Computed values

Sc₄RhBi in P2₁/m, monoclinic
functional: DFT-r2SCAN
nearest-neighbour Sc–Rh distance: 2.64 Å
nearest-neighbour Sc–Bi distance: 3.00 Å

MgZr2Ga2 in P4/mbm
functional: DFT-r2SCAN
plasma energy: 1.95 eV
RMS Fermi velocity: 2.92 ×10⁵ m/s
resistivity–mean free path product (ρλ): 40.5 ×10⁻¹⁶ Ω m²
lowest plasma frequency ω_p: 1.93 eV
largest principal plasma frequency: 1.97 eV
best-axis ρλ: 39.6 ×10⁻¹⁶ Ω m²

PdAg4Au5 in P4/mmm
functional: DFT-r2SCAN
mean Bader atomic volume of palladium: 15.2 Å3
mean Bader atomic volume of silver: 15.7 Å3
mean Bader atomic volume of gold: 18.6 Å3

BaCaMg₂Au₄ in R3̄m, rhombohedral
functional: DFT-r2SCAN
imaginary part of the interband dielectric function at 3 eV: 4.5
imaginary part of the interband dielectric function at 5 eV: 4.4